Q: What does r2SCAN+rVV10 give for the ligand transfer F* + SiCl(CH3)3 → Cl* + SiF(CH3)3, which hands Cl to a top Al atom (originally bonded to 3 O and 3 F) on fluorinated α-Al₂O₃(0001), θ(F) = 15.3 nm⁻² (1.37 nm^2 surface supercell)?
A: The ΔE_ZPE for the barrier measured from the adsorbed state is -0.04 eV, the ΔZPE of the transition state relative to the separated reactants is -0.03 eV and the zero-point energy contribution to the adsorption energy prior to reaction is 0 eV.

Q: What does r2SCAN+rVV10 give for the reaction O-H* + O-Ti(OiPr)3* → (O)2Ti(OiPr)2* + iPrOH (later ligand exchange; following O-H* + Ti(OiPr)4 → O-Ti(OiPr)3* + iPrOH; the grafted Ti is bonded to two O and one OH of the surface) on hydroxylated monoclinic HfO₂(001), with 7.6 bridging OH per nm² (slab area 1.06 nm² per cell)?
A: The ZPE correction to the activation barrier is -0.09 eV and the zero-point contribution to the reaction energy, products at infinite separation is 0.00 eV.

Task: estimate the r2SCAN+rVV10 result for the etch step (*As)2(*AsCl)GaCl → the surface without it + GaCl(g) (GaCl leaving; once the site has reacted with 1 Cl2) on (110) face of GaAs with no preadsorbed species (supercell cross-section 1.35 nm²) (remark: a structure isn't fully relaxed; it's only for a move to another site; the saddle may be that of another motion).
Answer: ZPE correction to the activation barrier -0.05 eV

Task: estimate the r2SCAN+rVV10 result for the etch step (*O)SiCl3 + HF(g) → *OH + SiCl3F(g) (HF breaking the last Si-O back bond; once the site has reacted with 2 HCl) on (101)-oriented SiO₂ in the alpha-cristobalite phase with 4.9 surface Cl atoms per nm² (supercell cross-section 1.63 nm²).
Answer: zero-point vibrational energy (ZPVE) correction to the barrier height from the adsorbed state -0.09 eV, ΔZPE (separated reactants → TS) 0.00 eV, zero-point contribution to the adsorption energy of the reactant 0.09 eV and ΔZPE of reaction (isolated reactants to isolated products) 0.08 eV